DFT results

Compound & Space group & System & Functional & Remark & Substitution energy [eV] \\
\hline
CsLiMgS2 & C2/m & Br substituting for S (5-fold site), 1 in 12 & PBEsol+D3(BJ) & doubtful: it includes the strain energy of another functional's geometry & 1.64 \\
RbCu4Se3 & P4/mmm & Cd substituting for Cu, 1 in 16 & MACE-MPA-0 (machine-learned potential) & - & -0.50 \\
ZrTiN & Pmmn & C substitutional on N, 1-in-8 replacement & PBEsol & - & 1.96 \\
CrRuIr$_{6}$ & P4/mmm & Ag substitutional on Ru, 1-in-4 replacement & SevenNet-l3i5 (machine-learned potential) & - & 1.48 \\
Sr$_{3}$Ni$_{4}$Cu$_{4}$ & I-42m & Ca substitutional on Sr, 1-in-9 replacement & r²SCAN & - & -0.15 \\
Ni$_{2}$PO$_{5}$ & Fddd & S substitutional on P, 1-in-4 replacement & r²SCAN & - & 3.26 \\
Cd$_{3}$HgZn$_{2}$Te$_{6}$ & Pm & Cl substitutional on Te (next to 1 Cd and 3 Zn), 1-in-12 replacement & MACE-MPA-0 (machine-learned potential) & - & -0.06 \\
Ru3Pt4NiAl4 & Cm & Pb substituting for Pt (next to 3 Al and 5 Ru), 1 in 12 & LDA & doubtful: it includes the strain energy of another functional's geometry & 1.94 \\
BaGa$_{2}$Se$_{4}$ & Cccm & I substitutional on Se (site 1 of 2), 1-in-16 replacement & mBEEF & doubtful: it includes the strain energy of another functional's geometry & 1.74 \\
CdHgS2 & Pmc21 & Sb substituting for S (site 2 of 2), 1 in 16 & HSE06 & doubtful: it includes the strain energy of another functional's geometry & 2.44 \\
VCo$_{3}$ & Pm-3m & Ge substitutional on vanadium, 1-in-8 replacement & r²SCAN+SOC & - & 0.53 \\
In$_{4}$BSb$_{5}$ & Cm & Cd substitutional on In (site 1 of 2), 1-in-12 replacement & r²SCAN+rVV10 & - & 0.47 \\
Ba$_{2}$HgO$_{2}$Br$_{2}$ & C2/m & Te substitutional on Br, 1-in-8 replacement & PET-OMat-S (machine-learned potential) & - & 2.66 \\
Ca$_{4}$IrO$_{6}$ & R-3c & Mg substitutional on Ca (6-fold site), 1-in-16 replacement & LDA & doubtful: it includes the strain energy of another functional's geometry & 0.93 \\
ZrTa$_{5}$Al$_{2}$C$_{4}$ & P-3m1 & Nb substitutional on Ta (site 3 of 3), 1-in-20 replacement & PBEsol & - & 0.09 \\
cubic perovskite cesium strontium trifluoride & - & K substitutional on Sr, 1-in-8 replacement & PBEsol & - & 6.85 \\
Mg$_{2}$PtPd & Cmmm & Au substitutional on Pt, 1-in-8 replacement & r²SCAN & - & 0.79 \\
TiMo5IrAg & Pmm2 & Pt substituting for Ag, 1 in 4 & vdW-DF-cx & doubtful: it includes the strain energy of another functional's geometry & -2.14 \\
Cs$_{3}$YF$_{6}$ & P-1 & Cl substitutional on F (site 1 of 3), 1-in-18 replacement & r²SCAN & doubtful: it includes the strain energy of another functional's geometry & 1.83 \\
LiZn$_{2}$AlO$_{4}$ & I-42m & Si substitutional on Al, 1-in-5 replacement & PBEsol & doubtful & 1.07 \\
SrMg6Ga2 & P4/mmm & In substituting for Mg (site 1 of 3), 1 in 24 & vdW-DF-cx & doubtful: it includes the strain energy of another functional's geometry & -0.45 \\
KSnH & P-1 & As substitutional on Sn, 1-in-12 replacement & PBEsol & - & 0.27 \\
TaCo$_{7}$ & Fm-3m & Mo substitutional on Ta, 1-in-4 replacement & PBEsol & - & 0.63 \\
Sc4SiAsS2 & P2/m & Zn substituting for Si, 1 in 4 & LDA & doubtful: it includes the strain energy of another functional's geometry & 1.18 \\